isolated Mg atom dissolved interstitially in an amorphous Si-rich SiN:H dielectric (H atomic fraction 13%), q = +1, midgap Fermi level, mean over the most stable site in each supercell
functional: DFT (r2SCAN)
remark: not checked against measurements; the glass is a bond-switching model; charge or spin leaves the guest in some cells; the glass settled further in some cells; the guest binds to a flaw of the glass in some cells
solution energy (against bulk Mg): 1.06 eV
solution energy (against a free Mg atom): -0.65 eV

low-density amorphous structure of InGaZnO4 at 5.53 grams per cubic centimetre, O atom (bonded to 2 In and 1 Ga; to 2 In and 2 Ga without the defect; 2.48 Å from the defect) at an O vacancy (charge +2; the missing O was bonded to 2 In and 1 Zn; nearest metals In at 2.2 Å, In at 2.4 Å, Zn at 2.6 Å, Zn at 3.7 Å and Zn at 3.7 Å)
functional: DFT (r2SCAN)
remark: not checked against measurements; a learned potential made the glass; without the cell's charged background, about 0.2 eV higher per unit of positive charge; with the core hole its sign may differ
initial-state O 1s binding-energy shift (relative to its element's mean in the defect-free film): -0.19 eV
initial-state O 1s binding-energy shift (relative to the same atom without the defect): -0.16 eV

diamond (C), Nb at a substitutional site (Nb_C), -1 charge state with 2 unpaired e⁻
functional: DFT (r2SCAN)
on-site force constant of Nb (in any direction): 40.1 eV/Å²

Gd-substituted Pbca Hf0.5Zr0.5O2 (antipolar orthorhombic), Gd/(all cations) = 6.25%, compensating O vacancy site fraction = 1.56%, lattice-matched to the polar phase's (111) plane under -1% biaxial strain, own minimum-energy orientation, cation disorder from a single Hf15Zr15Gd2O63 SQS
functional: r2SCAN+rVV10
remark: not checked against measurements
energy relative to the polar Pca21 film: -12.5 meV per formula unit